Simulation summary

| Formula | Space group | Case | Method | Remark | 900 K Seebeck coefficient when doped to 1e+18 carriers per cubic centimeter [μV/K] | 900 K Seebeck coefficient when doped to 1e+19 carriers per cubic centimeter [μV/K] | 900 K Seebeck coefficient when doped to 1e+20 carriers per cubic centimeter [μV/K] | 900 K Seebeck coefficient when doped to 1e+21 carriers per cubic centimeter [μV/K] |
|---|---|---|---|---|---|---|---|---|
| beta-hafnium oxide phosphate | - | electron carriers | HSE06 with spin–orbit coupling | - | -763 | -564 | -366 | -163 |
| pyrite-type zinc disulfide | - | electron carriers | HSE06 with spin–orbit coupling | - | -735 | -536 | -340 | -157 |
| MgZnS2 | Pmn21 | holes | HSE06 with spin–orbit coupling | - | 755 | 557 | 361 | 179 |
| RbNaS | P4/nmm | holes | HSE06 with spin–orbit coupling | - | 829 | 630 | 434 | 248 |
| ZnC2S2O6F6 | R-3 | holes | HSE06 with spin–orbit coupling | - | 818 | 620 | 421 | 221 |
| CuS2F | C2221 | electron carriers | HSE06 with spin–orbit coupling | - | -6 | -7 | -9 | -28 |
| Ba3MgPtO6 | R-3c | electron carriers | HSE06 with spin–orbit coupling | The electrons are so heavy that they may hop rather than move in bands, which the calculation assumes | -860 | -662 | -463 | -264 |
| RbInTe2 | I4/mcm | electron carriers | r2SCAN with spin–orbit coupling | - | -565 | -372 | -208 | -89 |